Computed values

Crystal; Symmetry; Method; Remark; Result
FrLaZnSe3; Cmcm, No. 63; HSE06; -; "calculated least direct gap 2.98 eV; calculated band gap with spin-orbit coupling 2.85 eV; calculated least direct gap with spin-orbit coupling 2.85 eV"
CaSb2O4; P42/mbc, No. 135; HSE06; -; "calculated least direct gap 3.61 eV; calculated band gap with spin-orbit coupling 3.58 eV; calculated least direct gap with spin-orbit coupling 3.58 eV"
CsTmMgS3; Cmcm, No. 63; r2SCAN+rVV10; 4f levels left out; calculated least direct gap 3.39 eV
LiCrV(PO4)2F2; P1, No. 1; HSE06; -; calculated least direct gap 2.55 eV
CsPr(SeO4)2; P-3, No. 147; HSE06; 4f levels left out; calculated least direct gap 6.18 eV
Cs2HgSiF6; Fm-3m, No. 225; r2SCAN; -; "calculated least direct gap 5.31 eV; calculated band gap with spin-orbit coupling 5.02 eV"
Ho2Cu(SO4)2(TeO3)2; P-1, No. 2; HSE06; 4f levels left out; "calculated least direct gap 4.36 eV; calculated band gap with spin-orbit coupling 4.32 eV"
K3PaGe2O8; P-3m1, No. 164; HSE06; -; "calculated least direct gap 4.24 eV; calculated band gap with spin-orbit coupling 4.15 eV; calculated least direct gap with spin-orbit coupling 4.16 eV"
MgCd2MnTe4; Pmm2, No. 25; HSE06; -; "calculated least direct gap 2.36 eV; calculated band gap with spin-orbit coupling 2.16 eV"
KScIn2Cl6; R-3, No. 148; HSE06; -; "calculated least direct gap 4.08 eV; calculated band gap with spin-orbit coupling 4.08 eV"
KSr2PuBr8; P2/m, No. 10; r2SCAN+rVV10; -; "calculated least direct gap 1.12 eV; calculated band gap with spin-orbit coupling 0.97 eV"
Li3Mg5SnAs3; R3m, No. 160; HSE06; -; "calculated least direct gap 0.65 eV; calculated band gap with spin-orbit coupling 0.14 eV; calculated least direct gap with spin-orbit coupling 0.49 eV"